Task: estimate the DFT-LDA result for the neutral Al self-interstitial (Al$_{\mathrm{i}}$) in In$_{2}$Al$_{4}$N$_{5}$As (space group P3m1, no. 156) (supercell size: 48 atoms).
Answer: computed E$_{gap}$ (HOMO-LUMO) 0.000 eV

Task: estimate the HSE06 hybrid DFT result for SrTi$_{2}$Nb$_{2}$O$_{6}$ (space group P4/mmm, no. 123).
Answer: computed E$_{gap}$ (HOMO-LUMO) 0.152 eV

Q: What does HSE06 hybrid DFT give for S substituting for Sb in InSb (space group P3m1) (1 in 18)?
A: The computed E$_{gap}$ (HOMO-LUMO) is 0.000 eV.

Q: What does r2SCAN meta-GGA give for In$_{7}$P$_{2}$Sb$_{5}$ (space group Cm, no. 8)?
A: The computed E$_{gap}$ (HOMO-LUMO) is 0.000 eV.

Q: What does DFT (PBEsol) give for In$_{3}$BAs$_{2}$Sb$_{2}$ (space group P1, no. 1)?
A: The computed E$_{gap}$ (HOMO-LUMO) is 0.000 eV.

Task: estimate the RS-DDH result for a N substitutional on O (NO) in Mg$_{3}$ZnO$_{4}$ (space group P$\bar{4}$3m, no. 215) (substitution level 1/16).
Answer: computed E$_{gap}$ (HOMO-LUMO) 2.100 eV, net spin magnetization integrated over the cell 1 μ_B and largest local spin magnetic moment μ$_{spin}$ 0.565 μ_B

Task: estimate the HISS result for the neutral F self-interstitial (F$_{\mathrm{i}}$) in elpasolite-type K$_{2}$LiFeF$_{6}$ (supercell size: 30 atoms).
Answer: computed E$_{gap}$ (HOMO-LUMO) 1.964 eV, net spin magnetization integrated over the cell 14 μ_B and largest local spin magnetic moment μ$_{spin}$ 4.296 μ_B

Task: estimate the DFT (PBEsol) result for a Te substitutional on Sb (TeSb) in In$_{5}$AsSb$_{4}$ (space group I$\bar{4}$, no. 82) (substitution level 1/12).
Answer: computed E$_{gap}$ (HOMO-LUMO) 0.000 eV